Simulation summary

At the r2SCAN level, an O atom (bonded to 1 In, 2 Ga and 1 Zn; 3.74 Å from the defect) at an O vacancy holding one H (charge -1; as H on metal; the missing O was bonded to 1 In, 1 Ga and 2 Zn; nearest metals In at 1.6 Å, Ga at 1.6 Å, Zn at 2.5 Å, Ga at 2.9 Å and Zn at 2.9 Å) in amorphous 1:1:2 indium-gallium-zinc oxide (remark: not checked against measurements; a learned potential made the glass; metals trap two of the electrons, and in HSE06 such forms are almost never as stable as charge +1; without the cell's charged background, about 0.2 eV higher per unit of positive charge; with the core hole its sign may differ) shows an initial-state O 1s core-level binding energy shift relative to the O average in the defect-free film of -0.16 eV and an initial-state contribution to the O 1s binding energy shift, referenced to the same atom with no defect present of -0.30 eV.
According to RPBE//r²SCAN+rVV10, the reaction SiH2CH3* + H* → SiH2* + CH4(g) (elimination from an adsorbed fragment; the group's CH3 leaves with the other site's H) at two bonded surface atoms (Ge-SiH2CH3 and Ge-H) on H-covered Ge(110) surface, apart from the reacting sites (slab model with a 1.36 nm² lateral cell) (remark: not checked against measurements) has an overall reaction energy to separated products, best site found of 0.97 eV.
At the HSE06 on r²SCAN geometries level, undissociated screw dislocation with interstitial Cu at its core, in gallium monoarsenide (GaAs) (No. 216) (Burgers vector 1/2⟨110⟩, line along ⟨110⟩, core structure: glide set, reconstructed with a double period, one defect per 16.0 Å of line) (remark: the same calculation in r2SCAN missed its lab check in Si; the core shifts or is rebuilt, so it depends on the defects' spacing) shows a binding energy to the dislocation in charge state +1 (positive = attractive) of 0.84 eV.
According to TASK on r²SCAN geometries, Be-substituted GaAlAs2 (P-4m2, 12.5% of the Al sublattice, dopant concentration 1.4×10²¹ cm⁻³) (ordered alloy, neutral dopants in a periodic supercell, undoped r2SCAN lattice parameters, without SOC) (remark: not checked against measurements) has a valence band maximum relative to the Fermi level in the undoped crystal with the same hole density and a uniform neutralising background of 0.294 eV.
According to LDA, polar orthorhombic (Pca21) ZrO2 with Ge on 3.12% of the cation sites and Ti on 3.12% of the cation sites (stress-free, one SQS (Zr30GeTiO64), homogeneous switching, polar layers become spacers and spacers become polar) (remark: not checked against measurements) has an activation barrier for ferroelectric switching of 25.4 meV per formula unit, a reaction energy of polarization switching, E_final − E_initial, without dopant rearrangement of -1.0 meV per formula unit and a Ps = ΔP/2 along the c axis of 52.1 μC/cm².
At the detailed balance with unit sticking on r²SCAN+rVV10//rev-vdW-DF2 level, CH3_ads on rhodium (100) (remark: the same calculation in rev-vdW-DF2 missed its lab check on binding energies) shows a log₁₀ of the desorption rate coefficient in s⁻¹ at 200 °C of -6.3, a log₁₀ of the desorption rate coefficient in s⁻¹ at 300 °C of -2.4 and a log₁₀ of the desorption rate coefficient in s⁻¹ at 400 °C of 0.3.
At the harmonic transition-state theory on optB88-vdW//rev-vdW-DF2 level, the reaction Ir(MeCp)(chd)* → Ir(cyclo[CH2CHCHCHCHCH])(MeCp)* + H* on Ir(111) precovered with 5.6 CO per nm² (1.61 nm² cell, chd: 1,3-cyclohexadiene) (remark: the same calculation in rev-vdW-DF2 missed its lab check on clean surfaces' barriers; any barrier to entering the layer is left out; may be too fast, as any rise to the separated fragments isn't counted) shows a log10 γ (reaction probability per gas-phase collision with the surface, no blocking by the layer, 300 °C) of 0.0.
At the r2SCAN level, an O atom (bonded to 1 In and 2 Ga; 2.67 Å from the defect) at an O vacancy with one H 2.1 Å away (charge -1; as H on metal; the missing O was bonded to 2 In and 1 Ga; the metals nearest to the vacant site are Ga at 1.6 Å, In at 2.0 Å, In at 2.2 Å, In at 3.7 Å and Ga at 3.7 Å) in amorphous In-Ga oxide (In:Ga = 1:1) (remark: not checked against measurements; a learned potential made the glass; it may ionize in a larger cell; metals trap two of the electrons, and in HSE06 such forms are almost never as stable as charge +1; without the cell's charged background, about 0.2 eV higher per unit of positive charge; with the core hole its sign may differ) shows an initial-state O 1s core-level binding energy shift relative to the O average in the defect-free film of -0.34 eV and an initial-state contribution to the O 1s binding energy shift, referenced to the same atom with no defect present of -0.30 eV.
At the B3LYP-D4/C-PCM level, the aqueous AlCl2(H2O)-NHAl(OH)2(H2O) + OH⁻ reaction (Al–N cleavage, AlN cluster model) (with 3 extra water molecules treated explicitly, 1 mol L⁻¹ etchant, via hydrolysis) (remark: this method missed its lab check; the metal has fewer neighbors than in many solids, so may react far more easily than its film; the metal may hold too few waters; ωB97M-V's barriers on metals are below measured ones; forms with a further bridge, which can be much lower, were left out) shows a Gibbs free energy increase at 25 °C between the two points that define the ωB97M-V barrier of 37.1 kJ/mol.
According to DD-r²SCAN, silicon-site aluminum paired with oxygen-site nitrogen (Al_Si–N_O) in hafnium(IV) silicate (HfSiO4) (No. 141) (most stable configuration of each charge state) (remark: the supercell may bias an open shell's anisotropy; not checked against measurements) has a change in formation energy per unit tensile biaxial strain in the (001) plane for charge state +3 with the Fermi level at the valence band maximum of -202 meV/%, a lowest slope of formation energy vs. tensile strain among defect orientations, uniaxial stress along [100], charge +3, Fermi level at the valence band maximum of -123 meV/% and a max ∂E_form/∂ε for [100] uniaxial stress, tension positive, maximum taken over orientations, charge state q = +3, εF = VBM of -68 meV/%.
At the LDA level, polar orthorhombic Hf0.5Zr0.5O2 whose cation sites are 6.25% Al and 3.12% Ti, with 1.56% of the O sites vacant to compensate (no applied stress, random alloy modelled by one Zr15Hf14Al2TiO63 SQS, single-domain, axis convention: 1 the longest axis, 3 parallel to P on the fluorite-referenced branch) (remark: not checked against measurements) shows a second-order elastic constant C44 of 74 GPa, a second-order elastic constant C55 of 70 GPa and a second-order elastic constant C66 of 109 GPa.
According to RPBE on rescaled r²SCAN geometries, a freestanding nanowire (growth direction [110], diameter 1.21 nm) of Os-Al compound OsAl (No. 221) (36-atom Al18Os18 repeat unit) (remark: functionals differ widely on its moments) has a density of states at the Fermi level of 0.799 states/(eV atom).
At the RPBE//rev-vdW-DF2 level, C2H5 adsorbed on the Al/Cu-terminated (101) surface of θ-CuAl2 (remark: the same calculation in rev-vdW-DF2 missed its lab check) shows a formation energy w.r.t. CH4(g) + H2(g) of 1.50 eV.
According to r²SCAN+rVV10, one adsorbed iridium atom at a step with a triangular microfacet (B type) on the (0001) surface of osmium (remark: this method missed its lab check on metal adatoms) has an adatom binding energy at the foot of the step, relative to the free atom (negative if bound) of -7.050 eV.
At the r2SCAN level, a Zn atom (bonded to 6 O; to 5 O without the defect; 2.46 Å from the defect) at interstitial H (charge -1; as a hydroxyl; nearest metals Zn at 2.2 Å, Zn at 2.5 Å, Ga at 2.7 Å, Ga at 2.8 Å and Ga at 3.0 Å) in amorphous Ga-Zn oxide (Ga:Zn = 1:1) (remark: such values missed their lab check; a learned potential made the glass; metals trap two of the electrons) shows a ⁶⁷Zn NQCC (C_Q) of 23.3 MHz and a η (EFG) of 0.19.
At the r2SCAN level, S on O's site next to Zr on Si's site in α-quartz SiO2 (P3221) (net spin 0 μB at charge +2 and 1 μB at charge +1, in a metastable form at charge +1) (remark: it has rearranged away from the named sites; one vibration describes it poorly; from an extrapolated curve; such values missed their lab check) shows a dimensionless Huang–Rhys coupling constant S for the defect relaxing in charge state +2 from its charge +1 geometry of 62.